Al(Me-amd)Cl adsorbed on Al/Cu-terminated θ-CuAl2(101) (Me-amd: N,N'-dimethylacetamidinate) was studied in rev-vdW-DF2, where its C-C bond length within the adsorbate equals 1.49 Å and its Al-Cl bond length within the adsorbate equals 2.14 Å.